We ran r2SCAN on Sn3In2Mg2 (Cmmm, orthorhombic) and found that its nearest-neighbour spacing d(In–In) is 2.99 angstrom, its closest Mg–In contact distance is 3.16 angstrom, its closest In–Sn contact distance is 3.19 angstrom and its nearest-neighbour spacing d(Sn–Sn) is 3.27 angstrom. When Sn2Ga3PdCa3 (P-62m, hexagonal) is calculated with r2SCAN, the nearest-neighbour spacing d(Ga–Ga) is 2.77 angstrom, the closest Pd–Ga contact distance is 2.77 angstrom, the closest Ga–Sn contact distance is 2.89 angstrom and the closest Ca–Pd contact distance is 2.92 angstrom.